monoclinic HfTaS₂Se₂ (P2/m, No. 10) by optB86b-vdW → DOS within ~0.4 eV of EF 0.396 states/eV per atom
tetragonal CsMnSe₂ (I4̄m2, No. 119) by PET-OMat-S (machine-learned potential) (remark: without LO-TO splitting) → highest optical phonon frequency at Γ 219 cm⁻¹
rhombohedral SrAlInSnO₆ (R3, No. 146) by r2SCAN+D3(BJ)-ATM (remark: without LO-TO splitting) → highest optical phonon frequency at Γ 693 cm⁻¹
NbNiPt (C2/c), +1.5% biaxial strain in the (001) plane by r2SCAN meta-GGA → lowest q = 0 optical phonon frequency ν_opt (minus sign if imaginary) 86.71 cm⁻¹
orthorhombic Ba₅Sb₃P (Cmc2₁, No. 36) by r2SCAN meta-GGA → formation energy per atom -1.26 eV per atom
trigonal arsenic(III) selenide (P3̄m1, No. 164) by HSE12s → theoretical Eg 0.90 eV; vs experiment: As2Se3 (amorphous): optical gap = 1.7 eV (optical absorption edge)
tetragonal CaPbF₄ (P4/mmm, No. 123) by HSE12 (remark: doubtful: it includes the strain energy of another functional's geometry) → mixing energy relative to CaF₂ and PbF₂ in the Fm3̄m structure 21.10 meV/atom
orthorhombic CsHO (Cmc2₁, No. 36) by DFT-LDA → theoretical Eg 3.59 eV
orthorhombic Hf₃MoN₄ (Pmm2, No. 25) by PET-OMAD-S (machine-learned potential) (remark: without LO-TO splitting) → highest optical phonon frequency at Γ 625 cm⁻¹
Rb2NaNbSe4 (I-42m) by HSE06 hybrid DFT → formation energy per atom -1.18 eV per atom
monoclinic NiAuBi₃ (P2₁/m, No. 11), +2.25% [010]/[001] shear strain by GGA-PBEsol → theoretical Eg 0.00 eV
monoclinic Zn₂Ge₂P₃Sb (C2, No. 5), under uniaxial strain of -3.6% in the [010] direction by DFT-LDA → theoretical Eg 0.48 eV
Ba4BiAsO8 (Cmmm), -0.75% uniaxial strain along [100] by HSE06 hybrid DFT → lowest q = 0 optical phonon frequency ν_opt (minus sign if imaginary) -40.99 cm⁻¹
cubic ZrPt₇ (Fm3̄m, No. 225) by r2SCAN meta-GGA → formation energy per atom -0.52 eV per atom
hexagonal RbCdP (P6̄m2, No. 187) by HSE03 → theoretical direct band gap 0.786 eV
ZrPtPd2 (P4/mmm) by HSE06 hybrid DFT → formation energy per atom -1.08 eV per atom